Within SCAN+rVV10, MoWGe$_{4}$ [Cmmm] (at p = 6 GPa) is found to have a calculated energy gap of 0.0 eV. Al$_{2}$B$_{2}$P$_{3}$As [P3m1] (+3% [0001]/[11-20] shear strain) was studied in GGA-PBEsol, where its calculated energy gap equals 0.0 eV. CrC [Cmcm] was studied in LDA, where its calculated energy gap equals 0.0 eV. Within B3LYP, Ca$_{3}$SeC$_{3}$ [P-6m2] (-2.25% strain applied along the [0001] axis) is found to have a calculated energy gap of 2.5 eV. MgSiS3 [R-3] was studied in mBEEF, where its calculated energy gap equals 2.3 eV. Within BEEF-vdW, SrCaMg$_{4}$Si$_{2}$Sn$_{2}$ [Amm2] is found to have a calculated energy gap of 0.0 eV. Within evGW@r2SCAN, Cu2GaAlS4 [I-42m] is found to have a calculated energy gap of 2.2 eV. Nb$_{3}$FeRh$_{2}$ [P4/mmm] was studied in PBEsol+SOC, where its calculated energy gap equals 0.0 eV. BaSrAgBi [F-43m] ((111) biaxial strain, ε = +4.5%) was studied in GW (G0W0@r2SCAN), where its calculated energy gap equals 0.4 eV. Within r²SCAN, Pt$_{3}$Si [I4/mcm] is found to have a calculated energy gap of 0.0 eV. Within HSE, KRbAu$_{2}$ [P4/mmm] is found to have a calculated energy gap of 0.0 eV. Within DSH+SOC, NaAcSbH [P-6m2] (+1% uniaxial strain along [0001]) is found to have a calculated energy gap of 1.4 eV. Ca$_{2}$ScBiO$_{6}$ [R-3] was studied in HSE, where its calculated energy gap equals 4.1 eV. Within LDA, Sb$_{3}$S$_{2}$ [R-3m] is found to have a calculated energy gap of 0.0 eV. Within LDA, Li$_{2}$InAlSeS$_{3}$ [P1] is found to have a calculated energy gap of 2.6 eV. Y$_{2}$SiS [C2/m] was studied in WC, where its calculated energy gap equals 0.0 eV.